Simulation summary

Compound & Space group & Case & Theory & Remark & Result \\
\hline
SiHF* → SiH* + F* on Pt(111) & - & - & RPBE//rev-vdW-DF2 & not checked against measurements & ΔE$_r$ (each adsorbed species calculated separately) 1.69 eV \\
4H-carborundum & - & silicon-site tantalum, 4H polytype, charge -1, spin 1, on the quasi-cubic site of Si, about C3v symmetry, nucleus: Si with 4 C at 1.84 to 1.92 Å, 2.89 Å from the atom with the most spin, mean of 3 alike & r2SCAN on HSE06 geometries & - & Voronoi spin population of the atom 0.053 electrons \\
Ru_4 on Si(111) terminated with 1 ML CH$_3$, counted as one CH$_3$ per top Si atom & - & - & r2SCAN+rVV10 & this method missed its lab check; reactions weren't searched for, so a lower one may exist & energy of the surface-bond-breaking configuration relative to the lowest-energy intact configuration 0.44 eV \\
NH$_2$/H-terminated AlN(10$\bar{1}$0) (one NH$_2$ per surface Al, one H per surface N) & - & reaction N-AlH2(NMe3)* + NH3 → N-AlH(NH2)(NMe3)* + H2 (co-reactant's ligand exchange; following N-H* + AlH3(NMe3) → N-AlH2(NMe3)* + H2; the grafted Al is bonded to one N and two NH2 of the surface), simulation cell of area 0.93 nm² & rev-vdW-DF2//r2SCAN+rVV10 & not checked against measurements; other bonds change too & overall reaction energy ΔE (isolated reactants → isolated products) -0.66 eV; E$_{des}$ of the gas-phase product 0.08 eV \\
Rh on Ta's site in amorphous Ta39Al14N47 & - & mean over sites & PBEsol on r2SCAN geometries & not checked against measurements; a learned potential made the glass; only 1 site gave a value; sites were chosen for an easy hop of the host's atom & solute–vacancy binding energy for an adjacent Ta vacancy (positive = attraction) -0.44 eV; excess activation energy of vacancy-mediated hopping over Ta's own (hop barrier difference less vacancy binding) 0.46 eV \\
p(2×2)-reconstructed Ge(100) slab (initially adsorbate-free, tilted dimers) with F added at a surface density of 1.6 nm⁻² & - & recoil ejection of GeF from the surface, single 5.713 eV recoil event, entire GeF fragment knocked perpendicularly away from the surface, initially held by 3 Ge–Ge bonds with its Ge atom 1.68 Å lower than the highest atom, lateral cell area 1.28 nm², 0 K & r2SCAN molecular dynamics & - & largest substrate-atom displacement u$_{max}$ at the instant the emitted GeF gets clear 1.80 Å \\
nickel monosilicide (NiSi) & Pnma, orthorhombic & diffusion of interstitial bromine, Br replacing Si at rest, the Si atom expelled, D along [001] (slowest direction) & RPBE + harmonic transition-state theory on rescaled r2SCAN geometries and vibrations & not checked against measurements; the small cell strains the interstitial, raising its energy; the small cell strains the saddle, raising its energy; one saddle of the network is mostly a move of host atoms, with an assumed prefactor; most of the impurity would be trapped at vacancies, so a measured diffusivity would be lower; reaching this path from the most stable site may cost more & log₁₀[D(100 °C)/(m² s⁻¹)] -34.5; log₁₀[D(400 °C)/(m² s⁻¹)] -22.2; log₁₀[D(800 °C)/(m² s⁻¹)] -16.6; Arrhenius activation energy E$_a$ of diffusion at 400 °C 2.02 eV; base-10 logarithm of the Arrhenius prefactor for diffusion in m²/s at 400 °C -7.0 \\
perovskite-type CaTiO$_3$ containing 1 K on Ca sites and 1 Nb on Ti sites per 8 formula units & - & 1 SQS cell, unstressed, sp. gr. P1, a$_{pc}$ ≤ b$_{pc}$ ≤ c$_{pc}$, monodomain, 0 K, const. strain & r2SCAN+rVV10 with PBEsol's Born charges and ε∞ & this method missed its lab check; the perovskite cell's tilts and polarity may come from its cation order; the cell is polar, so this may be a frozen ferroelectric's response; r2SCAN+rVV10 overestimates undoped CaTiO3's permittivity & mean static relative permittivity 177; ε$_s$ along a 210; static relative permittivity along the b axis 225; static relative permittivity along the c axis 96.6 \\
hydroxyl-covered monoclinic ZrO$_2$($\bar{1}$11) with a bridging OH density of 4.5 × 10¹⁴ cm⁻² & - & surface Zr atom (bonded to 6 O, and to S of the adsorbate; 1.3 Å below the adsorbate-free surface's top heavy atom) beside intact adsorbed BuSH, adsorbed at an areal density of 0.75/nm² & PBEsol ΔSCF on r2SCAN+rVV10 geometries & its lab check passed, but had no case like this; at best metastable, as a reacted form is lower; a bond of the surface opens; less sure for a transition metal in a compound & ΔBE(Zr 3d5/2) vs. the substrate peak 0.13 eV \\
gas-phase dissociative electron attachment e⁻ + WCl4(OiPr)2 → WCl4(OiPr) + OiPr⁻ & - & - & ωB97M-V//ωB97X-D3(BJ) & not checked against measurements & thermodynamic energy threshold E$_{thr}$ at 0 K 1.07 eV \\
short-circuited W(110)/Pca2_1-Hf$_{0.5}$Zr$_{0.5}$O$_2$(001)/W(110) heterostructure & - & 8-cation-plane ordered-alloy film, bcc W electrodes strained to the film's in-plane lattice, abrupt monodomain model, P referenced to cubic fluorite, top electrode's interfacial plane replaced by Mo, polarization directed away from the top interface & r2SCAN+rVV10 & not checked against measurements & P$_z$(mid-film structure) − P$_z$(cubic fluorite) at zero field 58.0 μC cm⁻²; electric displacement field at the center of the film 59.1 μC cm⁻²; strain normal to the interface at the film's mid-thickness, taking bulk with the same in-plane lattice as zero -0.2 %; bulk ⟨Δz⟩ (mean out-of-plane polar cation–anion offset) 0.29 Å \\
anatase TiO2 & I41/amd & N on O's site next to N on O's site, charge -1, spin 1/2, about C1 symmetry, nucleus: N with 3 Ti at 1.96 to 2.05 Å, part of the defect and with the most spin & HSE & this charge is never the stable one & a$_{iso}$(¹⁴N) 19.9 MHz; dipolar hyperfine coupling T of ¹⁴N (A∥ = A$_{iso}$ + 2T) 33.9 MHz; ¹⁴N nuclear quadrupole coupling constant 5.62 MHz; EFG asymmetry parameter η 0.02; Voronoi spin population of the atom 0.781 electrons; net s-electron spin within the atom's projector augmented-wave sphere 0.017 electrons \\
bond scission in CH$_3$C(CH$_3$)CH$_3$* giving CH$_3$C(CH$_2$)CH$_3$* + H* on Si-terminated tetragonal WSi$_2$(112) after adsorption of an additional 14.5 Si atoms nm⁻² & - & A = 1.24 nm² & r2SCAN+rVV10//rev-vdW-DF2 & the same calculation in rev-vdW-DF2 missed its lab check on clean surfaces' barriers; the surface itself rearranges; the layer rearranges into a lower form than its reference; an adsorbed state may be short-lived; the search may have missed a lower arrangement of the layer & activation energy from the adsorbed reactant 1.94 eV \\
the reaction Rh(EtCp)(chd)* → Rh(cyclo[CH2CHCHCHCHCH])(EtCp)* + H* on Rh(111) & - & chd: 1,3-cyclohexadiene & harmonic transition-state theory on rev-vdW-DF2 & this method missed its lab check on barriers; an adsorbate's ring lies on the surface, and has nearly left its metal & log10 k$_b$ (s⁻¹ per site, unit coverages) at 300 °C -13.0 \\
H_i in a-In-Sn-O (In:Sn = 1:1) & - & mean value over the sites & HSE06 (relaxed in HSE06) & a learned potential made the glass; not checked against measurements; some of its traps are shallow in r2SCAN, and may ionise in a larger cell & E(OH beside 2 trapped e⁻) − E(hydride) at charge -1 -1.14 eV \\
single interstitial Rh atom in a-Al$_2$SiO$_5$ & - & charge state 0, averaged over cells & HSE06 on r2SCAN geometries & not checked against measurements; a learned potential made the glass & E$_m$ (10 Å, from lowest-energy site) 1.94 eV \\